First-principles data

C14H14O2S (space group Pc, no. 7) by r2SCAN+rVV10 → C–H nearest-neighbor distance 1.08 Å, shortest C–C distance 1.39 Å, O–S nearest-neighbor distance 1.45 Å
RhIr3Al4 intermetallic (space group I4/mmm, no. 139) by r²SCAN → Ir–Al nearest-neighbor distance 2.58 Å, Rh–Al nearest-neighbor distance 2.58 Å
Co3(AsO4)2 (space group I-4) by HSE → largest absolute integrated magnetization in any Co atomic sphere 2.66 μB
thallium calcium rhodium fluoride (TlCaRhF6) (space group Imma, no. 74) by r²SCAN → average Bader volume of Tl 36.2 Å3, average Bader volume of Ca 11.6 Å3, average Bader volume of Rh 12.1 Å3, average Bader volume of F 15.9 Å3
LiCmTiO4 (space group P4/nmm, no. 129) by r²SCAN → E_above_hull 21 meV/atom, crystal binding energy relative to isolated atoms 6.28 eV/atom, ρ 7.32 g/cm³, total moment μ_tot 0.00 μB per formula unit, formation energy per atom including spin-orbit coupling -3.215 eV/atom
yttrium nickel gallium germanide (Y2Ni3GaGe4) (space group P-4m2, no. 115) by r²SCAN → orbital-resolved DOS at EF for Y 4d (eV⁻¹ per Y atom) 0.40, orbital-resolved DOS at EF for Ni 3d (eV⁻¹ per Ni atom) 0.42, orbital-resolved DOS at EF for Ga 4s (eV⁻¹ per Ga atom) 0.032, orbital-resolved DOS at EF for Ga 4p (eV⁻¹ per Ga atom) 0.12, orbital-resolved DOS at EF for Ge 4s (eV⁻¹ per Ge atom) 0.051, orbital-resolved DOS at EF for Ge 4p (eV⁻¹ per Ge atom) 0.23
potassium promethium zirconium sulfide (K3Pm3ZrS8) (space group R-3m, no. 166) by r2SCAN+rVV10 shifted to the HSE06 gap → RI at 589 nm (polarization ⊥ c) 2.45, c-axis refractive index at 589 nm 2.22
SrNi3In2 intermetallic (space group P6/mmm, no. 191) by r²SCAN → C11 139 GPa, C12 47.9 GPa, C13 67.3 GPa, C33 202 GPa, C44 52.2 GPa
Na2RbSbS4 (space group I-42m, no. 121) by r2SCAN+rVV10 → average Bader volume of Rb 27.9 Å3, average Bader volume of Na 10.7 Å3, average Bader volume of Sb 18.6 Å3, average Bader volume of S 38.5 Å3
ScRh3Al2 (space group P4/mmm) by r²SCAN → unscreened plasma frequency 3.66 eV, root-mean-square Fermi velocity 5.26 ×10⁵ m/s, ρ0 × λ 21.2 ×10⁻¹⁶ Ω m², ħω_p,min 3.14 eV, highest plasma frequency ωp in any direction 3.89 eV, figure of merit ρλ along the optimal transport axis 19.1 ×10⁻¹⁶ Ω m²
WSeS (space group P-3m1, no. 164) by r2SCAN+rVV10 shifted to the HSE06 gap → RI at 589 nm (polarization ⊥ c) 4.54, c-axis refractive index at 589 nm 3.16
C28H28Cl2Sn2 (space group P-1) by r2SCAN+rVV10 → C24 3.3 GPa, C25 -0.9 GPa, C26 1.5 GPa, C34 -2.2 GPa, C35 1.1 GPa, C36 -1.0 GPa
Y6NiS5 (space group C2/m) by r²SCAN → theoretical band-gap energy 0.0 eV
La5Ir2AuIn2 intermetallic (space group P4/mbm, no. 127) by r²SCAN → CIELAB lightness 76, CIE 1976 a* coordinate 2, colour coordinate b* 3, CIELAB chroma C* 4
C8H6Br2CuN2 (space group C2/m, no. 12) by r2SCAN+rVV10 → mh* along b 3.1 m₀, hole effective mass along the a axis 31 m₀
Y5Sb4Te (space group I4/m) by r2SCAN+rVV10 → Sb-site Vzz -1.68 ×10²¹ V/m², Sb quadrupolar asymmetry parameter ηQ 0.14, magnitude of CQ(Sb) 22.1 MHz, position of the highest-frequency peak in the antimony NQR spectrum 6.60 MHz, Te-site Vzz -1.56 ×10²¹ V/m², Te quadrupolar asymmetry parameter ηQ 0.00